Computed values

Formula; Space group; lab value; Functional; Remark; Debye temperature from elastic wave velocities [K]
trigonal BaCa₂Sb₂; P-3m1; -; PBEsol; -; 204.7
tetragonal LaPd₂Au; P4/mmm; -; PBEsol; -; 211.2
hexagonal CuPd; P-6m2; -; r2SCAN; -; 324.1
hexagonal GeTe; P6₃/mmc; GeTe (trigonal, distorted NaCl, R3m): Debye temperature 205 K (calorimetric, 3-D Debye fit to heat capacity, 50 K to room temperature); PBEsol; -; 230.1
trigonal CdHgZn₆S₈; P3m1; -; PBEsol; -; 290.5
rhombohedral SrCu₂Al; R-3m; -; HSE06; -; 289.2
ScGa2AlN4; P2/m; -; r2SCAN; -; 781.9
Hf2ZrIn3; Cmmm; -; PBEsol; -; 279.7
rhombohedral BaSrZnAl; R3m; -; PBEsol; -; 154.2
monoclinic Sr₂MgIn₃; Cm; -; PBEsol; -; 229.8
stannite Cu₂ZnSiS₄; -; -; PBEsol; -; 386.7
CaZnO2; Pnma; -; rigid-ion Morse (force field); -; 534.3
tetragonal In₂TeSe; P4mm; -; PBEsol; -; 167.4
hexagonal Na₂AgCuSe₂; P-6m2; -; HSE06; -; 215.6
rhombohedral RbCs₄AuP₂; R-3m; -; HSE03; -; 112.2
tetragonal La₈AgAuAl₂; I4/mmm; -; PBEsol; -; 173.8
rhombohedral HfNbBN; R3m; -; PBEsol; -; 565.6
tetragonal V₂NbNi; P4/mmm; -; PBEsol; -; 323.0
orthorhombic Ga₅AsSb₄; Imm2; -; PBEsol; -; 266.1
monoclinic RuAl₅; P2/m; -; PBEsol; -; 503.5
rhombohedral Zr₂BTe; R-3m; -; PBEsol; -; 417.9
tetragonal TlInSeBr₆; I-4; -; PBEsol; -; 102.4
Rh2PdSb; I4/mmm; -; PBEsol; -; 300.5
orthorhombic Hf₃NbCN₃; Immm; -; PBEsol; -; 559.4
monoclinic CaPb₂SnTe₄; P2/m; -; PBEsol; -; 197.3
hexagonal BaCuIn; P-6m2; -; HSE06; -; 151.4
monoclinic SrGa₂O₄; P2₁/m; -; PBEsol; -; 490.1
tetragonal WCo₃AlCu; I4/mmm; -; r2SCAN; doubtful; 433.3
cubic TiVMoCo; F-43m; -; PBEsol; -; 498.1
orthorhombic Pb₃Si; Pmma; -; HSE06; -; 142.3
monoclinic Ba₂HgSOBr₂; Cm; -; SevenNet-0 (machine-learned potential); -; 144.3
CdAlSbSe; R3m; -; PBEsol; -; 231.4